First-principles data

Compound, Symmetry, System, Method, Remark, ¹⁷⁷Hf principal hyperfine coupling constant (smallest in magnitude) [MHz], Principal component of A(¹⁷⁷Hf) with the second-largest magnitude [MHz], ¹⁷⁷Hf HFC principal value Aii (greatest in magnitude) [MHz]
monoclinic HfO2, P21/c, "Sr on Hf's site next to Zr on Hf's site, charge -1, spin 1/2, about C1 symmetry, nucleus: Hf with 7 O at 2.02 to 2.42 Å, 2.03 Å from the atom with the most spin", DFT-HSE06, the isotropic part lacks core polarization, -23.1, -24.0, -26.3